Calculated properties

When diffusion of the pair of substitutional O and a vacancy on N sites along the Σ5 (001) twist grain boundary in rock-salt TiN is calculated with RPBE (remark: not checked against measurements), the segregation energy referenced to the identical defect in bulk TiN (negative values favor segregation) is -1.62 eV.